Calculations on tetragonal SnPbSe$_2$ (P4/nmm, No. 129) with DFT-LDA (remark: doubtful: the k-points may have missed a band edge, or a crossing of bands) yield a calculated HOMO-LUMO energy gap ΔE$_{HL}$ of 0.059 eV.

With HSE12s, we obtain for an orthorhombic ordered Mg$_{0.5}$Cd$_{0.5}$Te(110) slab (Pmc2$_1$, No. 26) (thickness t = 4.0 Å) an IP of 6.09 eV.

With r2SCAN-L, we obtain for a neutral Ge-on-Ru antisite ($\mathrm{Ge_{Ru}}$) in tetragonal Ru$_2$LaGeP (I4mm, No. 107) (supercell of 25 atoms) an average DOS within approximately ±0.4 eV of the Fermi level of 0.510 states/eV per atom.

With r2SCAN meta-GGA, we obtain for the (110) surface of W2Pt3Pd (Pmm2) (9.0 Å film) an average distance from each atom to its closest neighbor of 2.649 Å, a slab thickness d between the centres of the outermost atoms of 6.938 Å and a shortest nearest-neighbor distance of 2.552 Å.

Calculations on tetragonal Ga$_2$Co$_2$Sr (I4/mmm, No. 139) with DFT-LDA yield an average DOS within approximately ±0.2 eV of the Fermi level of 0.381 states/eV per atom.

Calculations on the neutral Rh vacancy ($\mathrm{V_{Rh}}$) (next to 1 Au and 6 La) in rhombohedral AuCoRh$_2$La$_6$ (R3, No. 146) (supercell of 30 atoms) with GGA-PBEsol yield an average DOS within approximately ±0.4 eV of the Fermi level of 0.931 states/eV per atom.

Calculations on a hexagonal Mn$_2$Ge(10$\bar{1}$0) slab (P$\bar{6}$2m, No. 189) (thickness t = 11.1 Å) with PBEsol+DMFT yield a calculated VBM–CBM gap of 0.00 eV.

With HSE06 hybrid DFT, we obtain for orthorhombic Ge$_2$TiSiO$_8$ (Pmmm, No. 47) a calculated VBM–CBM gap of 3.08 eV.

With HSE06 hybrid DFT, we obtain for a monoclinic Sn$_3$Ge$_2$Si(010) slab (Cm, No. 8) (4.3 Å thick hydrogen-passivated film) (remark: doubtful: this k-mesh is coarse for a metal) an electron affinity (EA) of 2.87 eV.

With AM05, we obtain for triclinic Cu$_2$SrBaO$_8$ (P1, No. 1) (remark: doubtful: it includes the strain energy of another functional's geometry) an E$_{form}$ of -1.13 eV/atom.

With HSE06 hybrid DFT, we obtain for a Ba-on-Sr substitution ($\mathrm{Ba_{Sr}}$) in orthorhombic SrH$_2$O$_2$ (Pnma, No. 62) (1-in-8 replacement) a calculated width of the largest electronic gap close to E$_F$ of 5.736 eV and a calculated HOMO-LUMO energy gap ΔE$_{HL}$ of 5.736 eV.

Calculations on a rhombohedral Zn$_2$Zr$_3$Sc$_2$(11$\bar{2}$0) slab (R3m, No. 160) (thickness t = 9.5 Å) with GGA-PBEsol yield a calculated VBM–CBM gap of 0.00 eV.